First-principles data

| Formula | Method | Remark | Result |
|---|---|---|---|
| 2% biaxially tensile-strained free-standing ML 2H-MoS₂ containing one Ta_Mo defect | rev-vdW-DF2 | a lower bound, as the guest's own compounds aren't counted; not checked against measurements | formation energy of the neutral defect, Mo-rich, relative to body-centred cubic Ta -0.51 eV; formation energy of the neutral defect, S-rich, relative to body-centred cubic Ta -3.15 eV |
| vanadium on W's site beside C on S's site in free-standing monolayer 2H-WS2 | r2SCAN+rVV10 | a lower bound, as the guest's own compounds aren't counted; not checked against measurements | formation energy when neutral (W-rich, with V from bcc V and C from graphite) 2.34 eV; formation energy when neutral (S-rich, with V from bcc V and C from graphite) 1.07 eV |